We ran PET-OMat-S (machine-learned potential) on CsLi2AuS2 (C2/m) (remark: doubtful: the cell and its end members may not have kept one structure) and found that its energy of mixing from CsLi3S2 and CsAu3S2 in the P-3m1 structure is -77.34 meV/atom.
We ran PET-OMat-S (machine-learned potential) on CsLiAu₂S₂ (C2/m) (remark: doubtful: the cell and its end members may not have kept one structure) and found that its energy of mixing from CsLi3S2 and CsAu3S2 in the P-3m1 structure is -82.09 meV/atom.